Simulation summary

compound; system; functional; remark; result
Si(100)-(2×1) passivated with one Cl per dimer atom (two per dimer); etch step (*Si)2(*SiCl)SiCl + Cl(g) → (*Si)(*SiCl)SiCl2 + *Si• (Cl• breaking the Si-Si back bond), 1.18 nm² cell; HSE06-D3(BJ)//r²SCAN+rVV10; "not checked against measurements; without the halogen atom's spin-orbit coupling"; adsorption energy before reaction (negative if bound) -0.17 eV
H-terminated Si0.5Ge0.5(001)-(2×1), pseudomorphically strained to Si (−2.0%); "reaction SiH4(g) + H* → SiH3* + H2(g) (exchange with a surface group; the molecule's Si atom gives one of its own H atoms to the leaving group, and takes the surface's) at a surface Si atom, 2.36 nm² cell"; ωB97M-V//r²SCAN+rVV10 with a CCSD(T) cluster correction; "not checked against measurements; one random arrangement of the alloy"; "adsorption energy before reaction (negative if bound) -0.26 eV; reaction energy (from the separated reactants to the separated products) -0.14 eV; reaction energy (from the separated reactants to the adsorbed products, before desorption) -0.19 eV; desorption energy of the gaseous product 0.05 eV"
a-Si3N4 surface at coverages of 4.3 nm⁻² for NH2 and 4.3 nm⁻² for NH; etch step (*N)3SiF + HF(g) → (*N)2SiF2 + *NH (HF breaking the Si-N back bond), at the Si that starts bonded to F at 1.61, N at 1.74, N at 1.74 and N at 1.75 Å, whose 1.75 Å bond breaks, 1.16 nm² cell; rev-vdW-DF2//r²SCAN+rVV10; "not checked against measurements; one patch of a glass that a learned potential made; one site of one small amorphous model; the surface is metastable, as it has a lower form"; "adsorption energy before reaction (negative if bound) -0.63 eV; reaction energy (from the separated reactants to the product, at the best site found) -1.03 eV"
low-cristobalite SiO2(101) carrying 4.9 single (Q³) SiOH groups per 100 Å²; "reaction O-AlBr2* + H → O-AlBr* + HBr (ligand's removal by a hydrogen atom; following O-H* + AlBr3 → O-AlBr2* + HBr; the grafted Al is bonded to one O and one OH of the surface), 1.63 nm² cell"; r²SCAN+rVV10; "not checked against measurements; no other adsorption site was searched"; adsorption energy before reaction (negative if bound) -0.10 eV